Calculated properties

SrMg2Rh [Cmcm] / r²SCAN / C44 20.0 GPa / C55 36.7 GPa / C66 25.3 GPa
TiMnRhGe [F-43m, no. 216] / r²SCAN / enthalpy of formation -0.53 eV/atom
Sc2Pd4Sn3 [P-3m1, no. 164] / r²SCAN / unscreened Drude ħω_p 3.65 eV / smallest principal Drude plasma energy ħω_p 3.24 eV / first (lowest) plasmon energy 13.14 eV / plasmonic figure of merit −ε′/ε″ at 633 nm 0.18 / solar absorptance at zero transmittance 42 % / daylight transmission at 10 nm thickness 35 %
SrTe3 [P-42_1m, no. 113] / r2SCAN+rVV10 / energy spacing of the two uppermost valence bands 0.45 eV
Sr4N2S [Cmcm] / r²SCAN / shear elastic modulus 29.2 GPa / Young's modulus 74.8 GPa / Poisson's coefficient ν 0.28 / ρ 4.20 g/cm3 / bulk modulus (K) 56.4 GPa / Ranganathan–Ostoja-Starzewski anisotropy index 0.23
CaYCo [Cmcm, no. 63] / r²SCAN / C44 22.4 GPa / C55 20.8 GPa / C66 28.2 GPa
BiMnIn2S6 [P2_1/m, no. 11] / r2SCAN+rVV10 shifted to the HSE06 gap / long-wavelength index of refraction 2.84 / optical permittivity ε_opt 8.06 / refractive index at a wavelength of 589 nm 2.98 / birefringence in the long-wavelength limit 0.235 / 589 nm birefringence 0.306 / direct-transition absorption onset at α = 1 × 10⁴ cm⁻¹ 1.35 eV
BaYScO4 [Pnma, no. 62] / r²SCAN / energy above the convex hull 0.0 meV/atom / E_coh 6.70 eV/atom / ρ 5.44 g/cm3
Sr3RuO6 [P1] / r²SCAN / C24 -2.8 GPa / C25 1.1 GPa / C26 2.5 GPa / C34 -8.8 GPa / C35 3.7 GPa / C36 1.1 GPa
C17H13BrClNO [P-1] / HSE / calculated minimum direct energy gap 3.65 eV / calculated band gap in the presence of spin-orbit coupling 3.53 eV
SrPtIn3 [I4mm] / r²SCAN / calculated E_gap 0.00 eV
Ti3PdAl2 [Cmmm, no. 65] / r²SCAN / d_NN(Pd–Al) 2.70 Å / Ti–Ti nearest-neighbor distance 2.73 Å
Al2O3 (aluminium oxide) [P1, no. 1] / r2SCAN shifted to the HSE06 gap / long-wavelength index of refraction 1.66 / optical permittivity ε_opt 2.75 / refractive index at a wavelength of 589 nm 1.67 / birefringence in the long-wavelength limit 0.009 / 589 nm birefringence 0.009 / Abbe number V_d 80; vs measured: Al2O3 (corundum, R-3c): size of the birefringence 0.008 (ruby and sapphire varieties); Al2O3 (phase not stated): electronic permittivity 3.13 (square of refractive index); Al2O3 (sapphire, R-3c): refractive index 1.768 (single crystal, at 587.6 nm)
Mg3Zn3As4 [Cm] / r²SCAN / effective electron mass at 11° to the c direction 0.13 m₀ / electron mass transverse to that direction 0.17 m₀
CaAg2Sb2 [Cmcm, no. 63] / r²SCAN / average QTAIM charge of Ca 1.41 e / average QTAIM charge of Ag -0.11 e / average QTAIM charge of Sb -0.60 e
SrAlH4I [C2/m, no. 12] / r²SCAN / V/N 18.4 Å^3/atom